First-principles data

At the HISS+SOC level, monoclinic ZnHg3S4 (010) in Cm, No. 8 (slab thickness = 4.0 Å) (remark: doubtful: it includes the strain energy of another functional's geometry) shows a surface energy γ of 0.21 J/m².
At the PET-OMAD-S (machine-learned potential) level, tetragonal TaTi2Ge2 (100) in P4/mbm, No. 127 (slab thickness = 6.8 Å) shows a surface energy γ of 2.40 J/m².
According to PET-OMAD-S (machine-learned potential), trigonal SnHgS (11-20) in P3m1, No. 156 (slab thickness = 9.9 Å) has a surface energy γ of 0.26 J/m².
According to GGA-PBEsol, tetragonal RuSrPF (100) in P4/nmm, No. 129 (slab thickness = 4.0 Å) has a surface energy γ of 1.28 J/m².
At the optPBE-vdW level, the (110) surface of FePd4 in I4/m (8.6 Å film) (remark: doubtful: it includes the strain energy of another functional's geometry) shows a surface energy γ of 1.76 J/m².
At the HSE06 level, the (010) surface of Mg8Ag2In in Imm2 (7.1 Å film) (remark: doubtful: it includes the strain energy of another functional's geometry) shows a surface energy γ of 0.74 J/m².
At the GGA-PBEsol level, trigonal Zn2TlRbSb2 (11-20) in P-3m1, No. 164 (slab thickness = 6.8 Å) shows a surface energy γ of 0.44 J/m².
According to HSE06, tetragonal ZnAg4Ca5 (101) in P4/mmm, No. 123 (slab thickness = 3.6 Å) (remark: doubtful: it includes the strain energy of another functional's geometry) has a surface energy γ of 0.73 J/m².
According to HISS+SOC, cubic FeMoV2 (110) in Fm-3m, No. 225 (slab thickness = 6.2 Å) (remark: doubtful: it includes the strain energy of another functional's geometry) has a surface energy γ of 3.50 J/m².
According to r²SCAN, D022 niobium trialuminide (100) (slab thickness = 9.6 Å) has a surface energy γ of 2.18 J/m².
At the GGA-PBEsol level, the (001) surface of Ir8Rh2Co in C2/m (11.6 Å film) shows a surface energy γ of 3.30 J/m².
At the HISS+SOC level, trigonal Mo4W3Nb2 (10-10) in P-3m1, No. 164 (slab thickness = 7.7 Å) (remark: doubtful: it includes the strain energy of another functional's geometry) shows a surface energy γ of 3.80 J/m².
According to AM05, rhombohedral Zn2Hg2MgTe5 (11-20) in R3m, No. 160 (slab thickness = 8.9 Å) (remark: doubtful: it includes the strain energy of another functional's geometry) has a surface energy γ of 0.22 J/m².
At the GGA-PBEsol level, monoclinic YSbS3 (010) in P2_1/m, No. 11 (slab thickness = 12.2 Å) shows a surface energy γ of 0.57 J/m².
At the HSE06 level, the (100) surface of FePtCu2 in I-4m2 (3.7 Å film) (remark: doubtful: it includes the strain energy of another functional's geometry) shows a surface energy γ of 1.62 J/m².
At the PET-OMat-S (machine-learned potential) level, the (11-20) surface of CoNiCu4 in P3m1 (6.2 Å film) shows a surface energy γ of 1.94 J/m².
At the SevenNet-0 (machine-learned potential) level, tetragonal AgPd2Zr (110) in P4/mmm, No. 123 (slab thickness = 7.3 Å) shows a surface energy γ of 1.04 J/m².
According to optB88-vdW, cubic TcCs2Br6 (110) in Fm-3m, No. 225 (slab thickness = 11.1 Å) (remark: doubtful: it includes the strain energy of another functional's geometry) has a surface energy γ of 0.26 J/m².
According to HSEsol, orthorhombic MgCaBa3 (001) in Cmcm, No. 63 (slab thickness = 6.2 Å) (remark: doubtful: it includes the strain energy of another functional's geometry) has a surface energy γ of 0.33 J/m².
At the GGA-PBEsol level, trigonal Cu2CaBaSi2 (11-20) in P-3m1, No. 164 (slab thickness = 8.2 Å) shows a surface energy γ of 1.04 J/m².
At the r²SCAN+SOC level, monoclinic Sn2Zn2Sr (010) in P2_1/m, No. 11 (slab thickness = 6.8 Å) shows a surface energy γ of 0.67 J/m².
According to r²SCAN, monoclinic Sc6SeS5 (010) in C2/m, No. 12 (slab thickness = 11.0 Å) has a surface energy γ of 1.12 J/m².
According to mBEEF, hexagonal InSr3O (11-20) in P6_3/mmc, No. 194 (slab thickness = 10.9 Å) (remark: doubtful: it includes the strain energy of another functional's geometry) has a surface energy γ of 0.71 J/m².
According to GGA-PBEsol, tetragonal Ni4Rh (100) in I4/m, No. 87 (slab thickness = 8.4 Å) has a surface energy γ of 2.77 J/m².
At the GGA-PBEsol level, the (110) surface of LiSb3O4Cl2 in Amm2 (5.6 Å film) (remark: doubtful: the cell's symmetry or starting geometry may have kept it from a lower structure) shows a surface energy γ of 0.48 J/m².
At the r²SCAN level, rhombohedral CuCo (0001) in R-3m, No. 166 (slab thickness = 16.4 Å) shows a surface energy γ of 1.66 J/m².
According to r²SCAN+SOC, triclinic Tl4HgS2 (100) in P-1, No. 2 (slab thickness = 7.8 Å) (remark: doubtful: it includes the strain energy of another functional's geometry) has a surface energy γ of 0.20 J/m².
According to PET-OMAD-S (machine-learned potential), the (101) surface of Nb5Ga3 in I4/mcm (6.8 Å film) has a surface energy γ of 2.16 J/m².
According to SG4, tetragonal BiZnSrSb (100) in I4/mmm, No. 139 (slab thickness = 11.2 Å) (remark: doubtful: it includes the strain energy of another functional's geometry) has a surface energy γ of 0.67 J/m².
At the HSE12 level, monoclinic CrMo8W2 (001) in C2/m, No. 12 (slab thickness = 13.4 Å) (remark: doubtful: it includes the strain energy of another functional's geometry) shows a surface energy γ of 4.04 J/m².
According to N12-SX, tetragonal SnAgBaNaSe4 (100) in I-4, No. 82 (slab thickness = 3.7 Å) (remark: doubtful: it includes the strain energy of another functional's geometry) has a surface energy γ of 0.21 J/m².
At the HSE06 level, the (001) surface of Y2Pt6Si in C2/m (11.7 Å film) (remark: doubtful: it includes the strain energy of another functional's geometry) shows a surface energy γ of 0.89 J/m².